Simulation summary

crystal  system  method  remark  result
clean Rh(111) surface  As atom (bonded to 3 H, and to Rh of the surface) of intact adsorbed AsH3, 1.01 nm⁻² coverage  r2SCAN ΔSCF on r2SCAN+rVV10 geometries  not checked against measurements; at best metastable, as a reacted form is lower  E<sub>B</sub>(As 3d5/2) + Φ(adsorbate-free surface) − E<sub>B</sub>(As 3d5/2 of As bonded to 3 H in gas-phase AsH<sub>3</sub>) -1.29 eV; initial-state As 3d5/2 binding energy shift (vs. As bound to 3 H in gaseous AsH<sub>3</sub>, work function of the adsorbate-free surface added) 1.95 eV; relaxation contribution to the As 3d5/2 chemical shift relative to As bonded to 3 H in the free AsH<sub>3</sub> molecule, after addition of the adsorbate-free substrate's work function -3.24 eV
β-SiC  Cl replacing C, most stable configuration of each charge state  DFT (r2SCAN)  not checked against measurements  relaxation volume at charge +3, Fermi level at the top of the valence band 10.9 Å³; defect relaxation volume in charge state +3 at E<sub>F</sub> = E<sub>CBM</sub> 9.6 Å³; strain derivative of the defect formation energy, dE_f/dε, for biaxial tension in the (001) plane, q = +3, E<sub>F</sub> at the VBM -209 meV/%; strain coefficient of the formation energy for uniaxial stress along [110], tension positive, charge state q = +3, E<sub>F</sub> = VBM -111 meV/%
non-crystalline HfO<sub>2</sub> with an areal fluorine density of 6.7 atoms nm⁻²  reaction BuSH → SBu* + H* (by S-H scission; BuSH = butanethiol), 1.19 nm² surface unit cell, gas-phase pressure of 10 Pa  transition-state theory on ωB97M-V//r2SCAN+rVV10  r2SCAN+rVV10 missed its lab check on sticking probabilities; includes a rearrangement of the surface; one patch of a glass that a learned potential made; the slab has a lower form; with estimated vibrations  log10 of the first-order rate constant for reaction of the adsorbed species, in s⁻¹, at 250 °C 3.2
Ge-H oxidation of GeH(GeH<sub>3</sub>)<sub>2</sub>-H (Ge cluster model) by CH3COOOH(aq)  microsolvated by 3 additional waters, 1 mol/L etchant, concerted oxidation  r2SCAN-D4/SMD//B3LYP-D4  this method missed its lab check; B3LYP-D4 and ωB97M-V disagree, so the saddle may be misplaced; ωB97M-V's barriers for Ge and SiGe are far above those from measured etch rates  Gibbs free energy barrier at 25 °C (largest rise from the reactants or any preceding minimum) 64.0 kJ/mol; log10(k<sub>Eyring</sub>/s⁻¹) per bond at 25 °C with 1 mol/L etchant 1.6